Simulation summary

Within r2SCAN, LuMo2Ga4 (I4/mmm) is found to have a heat of formation of -0.38 eV per atom.
Within r2SCAN, Cl1 S2 Sb1 Sr1 (Pnma) is found to have a heat of formation of -1.48 eV per atom.
Ba1 Ho1 Ni2 O5 (P4/mmm) was studied in r2SCAN, where its heat of formation equals -2.34 eV per atom.
Within r2SCAN+rVV10, Ba2ZrTe2S2 (I4/mmm) is found to have a heat of formation of -2.05 eV per atom.
Within r2SCAN+rVV10, Ga2 O7 Si3 (Cmc2₁) is found to have a heat of formation of -2.44 eV per atom.
Cu4 Li2 Na2 S5 (I4̄m2) was studied in r2SCAN+rVV10, where its heat of formation equals -0.78 eV per atom.
Within r2SCAN, Nb1 W1 (Cmmm) is found to have a heat of formation of -0.02 eV per atom.
Within r2SCAN, CsAu(OH)2 (C2) is found to have a heat of formation of -1.03 eV per atom.
Br3 Sb1 (R3̄) was studied in r2SCAN+rVV10, where its heat of formation equals -0.65 eV per atom. In experiments on Br3 Sb1 (phase not stated), the formation enthalpy is -62 kcal/mol (298 K).
Within r2SCAN, Ca1 Pd3 Tl2 (P6mm) is found to have a heat of formation of -0.47 eV per atom.
I6 Mg1 Rb2 Sr1 (Cmc2₁) was studied in r2SCAN, where its heat of formation equals -1.64 eV per atom.
Ge1 In5 Y2 (Pmmm) was studied in r2SCAN, where its heat of formation equals -0.50 eV per atom.
Within r2SCAN, O15 Sn4 Sr1 Ta4 (P3̄m1) is found to have a heat of formation of -2.52 eV per atom.
Hg2B5O9Cl·H2O (P1) was studied in PBEsol, where its heat of formation equals -1.81 eV per atom.
Within vdW-DF-cx, LiAuS (Cmcm) is found to have a heat of formation of -0.65 eV per atom.
Li6 Pb1 Si1 (P4/mmm) was studied in r2SCAN, where its heat of formation equals -0.30 eV per atom.
K3 Nb3 O12 Rb1 Sb1 (R3̄m) was studied in PBE0, where its heat of formation equals -2.33 eV per atom.
Cu1 O3 Ta1 (R3̄c) was studied in r2SCAN+rVV10, where its heat of formation equals -2.28 eV per atom.
C3 N6 Sc2 (P6/mmm) was studied in r2SCAN, where its heat of formation equals -0.81 eV per atom.
Cu1 H1 S1 (Pmn2₁) was studied in r2SCAN+D4, where its heat of formation equals -0.17 eV per atom.
Li1 P1 Pd5 (P4/mmm) was studied in r2SCAN, where its heat of formation equals -0.45 eV per atom.
C1 Cl2 Nb2 Sn1 (P3̄m1) was studied in PBEsol, where its heat of formation equals -0.88 eV per atom.
Within r2SCAN, Ag3 O1 Ti4 (P3̄m1) is found to have a heat of formation of -0.70 eV per atom.
Ba5TlGe2 (I4/mcm) was studied in r2SCAN, where its heat of formation equals -0.59 eV per atom.
Al2 Pd1 Ru1 (Fm3̄m) was studied in r2SCAN, where its heat of formation equals -0.85 eV per atom.
O5 Te1 W1 (P2₁) was studied in r2SCAN+rVV10, where its heat of formation equals -1.78 eV per atom.
B6 Cr1 V2 (P6/mmm) was studied in PBEsol, where its heat of formation equals -0.66 eV per atom.
Within r2SCAN, Br5 Cu4 Li1 (Imm2) is found to have a heat of formation of -0.61 eV per atom.
I1 In1 O1 (Pmmn) was studied in HSE06+D3, where its heat of formation equals -1.17 eV per atom.
Within r2SCAN, In2 Li1 (Cmcm) is found to have a heat of formation of -0.21 eV per atom.
Within r2SCAN, Cu1 Er1 Si1 (P6₃/mmc) is found to have a heat of formation of -0.73 eV per atom.
α-BaAlF₅ was studied in r2SCAN, where its heat of formation equals -4.07 eV per atom.